## tetragonal Ta2MoO6 (space group #136)
PET-MAD-S 1.6 (machine-learned potential) results
remark: without LO-TO splitting
highest Γ-point phonon frequency: 851 cm^-1

## hexagonal Ta4CN3 (space group #187)
DFT (PBEsol) results
remark: without LO-TO splitting
highest Γ-point phonon frequency: 693 cm^-1

## TiMnRhGe (space group F-43m)
DFT (PBEsol) results
remark: without LO-TO splitting
highest Γ-point phonon frequency: 261 cm^-1

## monoclinic IrNi3B2 (space group #12)
SevenNet-l3i5 (machine-learned potential) results
remark: doubtful: it relaxed to a cell whose proportions differ from the given one's by over 8%; without LO-TO splitting
highest Γ-point phonon frequency: 626 cm^-1